DFT results

## AlN (space group R3m), -0.8% uniaxial strain along [0001]
HSE06+BSE results
BSE refractive index at 589 nm: 2.167
experiment: unstrained AlN (wurtzite, P63mc): refractive index = 2.2 (300 K)

## 10H-carborundum (space group #156), +1% uniaxial strain along [0001], other dimensions held
HSE06+BSE results
BSE refractive index at 589 nm: 2.646
experiment: unstrained SiC (phase not stated): refractive index = 2.654

## CaGe2O5 (space group #2), +2% biaxial strain in the (100) plane, other dimensions held
HSE06+BSE results
BSE refractive index at 589 nm: 1.915

## NaMg2AlTe4 (space group #121), at 1.5 GPa
HSE06+BSE results
BSE refractive index at 589 nm: 2.764

## Ba2HfO4 (space group #139)
HSE06+BSE results
BSE refractive index at 589 nm: 2.084

## InGa2AlO6 (space group #148), +0.75% biaxial strain in the (0001) plane
HSE06+BSE results
BSE refractive index at 589 nm: 1.999

## BaSrHf2O6 (space group #146), at 10 GPa
HSE06+BSE results
BSE refractive index at 589 nm: 2.056

## Ba2ZrGeO6 (space group #225), on the lattice of Ba2ZrSnO6
HSE06+BSE results
BSE refractive index at 589 nm: 2.188

## MgCdS2 (space group I-42d)
HSE06+BSE results
BSE refractive index at 589 nm: 2.436

## A-type yttrium sesquioxide
HSE06+BSE results
BSE refractive index at 589 nm: 2.186
experiment: Y2O3 (Ia-3): refractive index = 1.92 (mean index)

## AgAlSiSe4 (space group I-4), +2% uniaxial strain along [001], other dimensions held
HSE06+BSE results
BSE refractive index at 589 nm: 2.831

## zinc blende magnesium telluride
HSE06+BSE results
BSE refractive index at 589 nm: 2.760

## YGaAlN3 (space group #186)
HSE06+BSE results
BSE refractive index at 589 nm: 2.563

## Na3TeF (space group Pm-3m), at 6 GPa
G0W0+BSE results
BSE refractive index at 589 nm: 2.137

## LuGa2N3 (space group #44)
HSE06+BSE results
BSE refractive index at 589 nm: 2.582

## Ba3ZrSn2O9 (space group #164)
HSE06+BSE results
BSE refractive index at 589 nm: 2.162

## dimagnesium silicate (Mg2SiO4) (space group #70)
HSE06+BSE results
BSE refractive index at 589 nm: 1.753
experiment: Mg2SiO4 (olivine): refractive index = 1.651 (at 589 nm, mean index)

## RbAlSe2 (space group #140)
G0W0+BSE results
BSE refractive index at 589 nm: 2.264

## Y2GaAlN4 (space group P3m1)
HSE06+BSE results
BSE refractive index at 589 nm: 2.667

## YSH (space group #187), -0.8% biaxial strain in the (11-20) plane
HSE06+BSE results
BSE refractive index at 589 nm: 3.017

## barium metaphosphate (BaP2O6) (space group #162), on the lattice of RaP2O6
HSE06+BSE results
BSE refractive index at 589 nm: 1.848
experiment: unstrained BaP2O6 (amorphous): refractive index = 1.585 (at 589.3 nm, melt-quenched metaphosphate glass, nominal composition)

## MgSc2SnO6 (space group #146), at 8 GPa
HSE06+BSE results
BSE refractive index at 589 nm: 2.095

## MgZnO2 (space group #129), -2% biaxial strain in the (001) plane
HSE06+BSE results
BSE refractive index at 589 nm: 1.977

## Sc2InAlN4 (space group #6)
G0W0+BSE results
BSE refractive index at 589 nm: 2.610